- P-4m2 Si3Ge(210) [diamond structure (310)] on P21/c As2S3(010): r2SCAN+rVV10 with HSE06 band edges valence band lineup (Si3Ge measured from As2S3) 1.15 eV, conduction band lineup (Si3Ge measured from As2S3) -0.729 eV
- monoclinic BiO2(111) deposited on monoclinic Nb2O5(111): r2SCAN+rVV10 with HSE06 band edges valence band lineup (BiO2 measured from Nb2O5) 0.118 eV, conduction band lineup (BiO2 measured from Nb2O5) -1.68 eV
- tetragonal Cu2ZnGeS4(001) deposited on tetragonal Ba4Sb2O(001): r2SCAN+rVV10 with HSE06 band edges valence band lineup (Cu2ZnGeS4 measured from Ba4Sb2O) -1.56 eV, conduction band lineup (Cu2ZnGeS4 measured from Ba4Sb2O) -0.857 eV
- TiO2(101) (I4_1/amd) deposited on trigonal HfS2(0001): r2SCAN+rVV10 with HSE06 band edges valence band lineup (TiO2 measured from HfS2) -1.58 eV, conduction band lineup (TiO2 measured from HfS2) 0.163 eV
- P-4m2 AlInP2(100) [zincblende (110)] on Pm-3m SrTiO3(110): r2SCAN+rVV10 with HSE06 band edges valence band lineup (AlInP2 measured from SrTiO3) 3.14 eV, conduction band lineup (AlInP2 measured from SrTiO3) 1.99 eV
- trigonal CaMg2Sb2(0001) deposited on tetragonal Ba4As2O(101): r2SCAN+rVV10 with HSE06 band edges valence band lineup (CaMg2Sb2 measured from Ba4As2O) 0.741 eV, conduction band lineup (CaMg2Sb2 measured from Ba4As2O) 0.783 eV
- sillenite Bi12SiO20(110) deposited on tetragonal CuBSe2(110): r2SCAN+rVV10 with HSE06 band edges valence band lineup (Bi12SiO20 measured from CuBSe2) -1.80 eV, conduction band lineup (Bi12SiO20 measured from CuBSe2) -0.776 eV
- phase III KNO3(11-20) deposited on tetragonal Ga2AsP(100) [zincblende (110)]: r2SCAN+rVV10 with HSE06 band edges valence band lineup (KNO3 measured from Ga2AsP) -3.66 eV, conduction band lineup (KNO3 measured from Ga2AsP) -0.366 eV
- tetragonal Zn3P2(100) deposited on cubic ZrOS(110): r2SCAN+rVV10 with HSE06 band edges valence band lineup (Zn3P2 measured from ZrOS) 2.22 eV, conduction band lineup (Zn3P2 measured from ZrOS) -0.0903 eV
- Pnma LaYO3(100) on Fdd2 Sr3P4(100): r2SCAN+rVV10 with HSE06 band edges valence band lineup (LaYO3 measured from Sr3P4) -3.31 eV, conduction band lineup (LaYO3 measured from Sr3P4) 1.55 eV
- cubic ZrO2(110) deposited on cubic InAs(110): r2SCAN+rVV10 with HSE06 band edges valence band lineup (ZrO2 measured from InAs) -2.87 eV, conduction band lineup (ZrO2 measured from InAs) 1.83 eV
- orthorhombic YF3(010) deposited on cubic SnF3(110): r2SCAN+rVV10 with HSE06 band edges valence band lineup (YF3 measured from SnF3) -2.58 eV, conduction band lineup (YF3 measured from SnF3) 3.76 eV
- cubic CaO(100) deposited on cubic antiperovskite Ca3PN(100): r2SCAN+rVV10 with HSE06 band edges valence band lineup (CaO measured from Ca3PN) -2.86 eV, conduction band lineup (CaO measured from Ca3PN) 0.835 eV
- cubic InSb(110) deposited on chalcopyrite ZnSnSb2(110): r2SCAN+rVV10 with HSE06 band edges valence band lineup (InSb measured from ZnSnSb2) -0.0464 eV, conduction band lineup (InSb measured from ZnSnSb2) -0.320 eV
- orthorhombic Ag2BaSnS4(001) deposited on orthorhombic Ca2Sn(100): r2SCAN+rVV10 with HSE06 band edges valence band lineup (Ag2BaSnS4 measured from Ca2Sn) -0.343 eV, conduction band lineup (Ag2BaSnS4 measured from Ca2Sn) 0.598 eV
- hexagonal ScAl3C3(0001) deposited on hexagonal InGaO3(10-10), lattice match 2: r2SCAN+rVV10 with HSE06 band edges valence band lineup (ScAl3C3 measured from InGaO3) 3.40 eV, conduction band lineup (ScAl3C3 measured from InGaO3) 0.830 eV
- P-4m2 InGaSb2(100) [zincblende (110)] on P42/mnm TiO2(110): r2SCAN+rVV10 with HSE06 band edges valence band lineup (InGaSb2 measured from TiO2) 3.16 eV, conduction band lineup (InGaSb2 measured from TiO2) -0.100 eV
- R-3m KPrO2(0001) on Fm-3m Rb2PbCl6(111): r2SCAN+rVV10 with HSE06 band edges (remark: 4f levels left out) valence band lineup (KPrO2 measured from Rb2PbCl6) 1.40 eV, conduction band lineup (KPrO2 measured from Rb2PbCl6) 4.15 eV
- anti-bixbyite Mg3P2(110) deposited on cubic InAs(110): r2SCAN+rVV10 with HSE06 band edges valence band lineup (Mg3P2 measured from InAs) -1.03 eV, conduction band lineup (Mg3P2 measured from InAs) 0.912 eV
- P3121 BaZnO2(0001) on Pn-3m Cu2O(111): r2SCAN+rVV10 with HSE06 band edges valence band lineup (BaZnO2 measured from Cu2O) -1.00 eV, conduction band lineup (BaZnO2 measured from Cu2O) 1.03 eV
- tetragonal Cu2WS4(001) deposited on orthorhombic Bi2SiO5(100): r2SCAN+rVV10 with HSE06 band edges valence band lineup (Cu2WS4 measured from Bi2SiO5) 1.17 eV, conduction band lineup (Cu2WS4 measured from Bi2SiO5) -0.262 eV
- cubic PbTe(111) deposited on cubic AlP(111)A, lattice match 2: r2SCAN+rVV10 with HSE06 band edges valence band lineup (PbTe measured from AlP) 0.910 eV, conduction band lineup (PbTe measured from AlP) -0.970 eV
- cubic SrSe(100) deposited on SiC(110) (F-43m), lattice match 2: r2SCAN+rVV10 with HSE06 band edges valence band lineup (SrSe measured from SiC) -0.419 eV, conduction band lineup (SrSe measured from SiC) 0.297 eV
- matlockite-type PbBrF(001) deposited on tetragonal Cu2CdSiTe4(001): r2SCAN+rVV10 with HSE06 band edges valence band lineup (PbBrF measured from Cu2CdSiTe4) -2.44 eV, conduction band lineup (PbBrF measured from Cu2CdSiTe4) -0.320 eV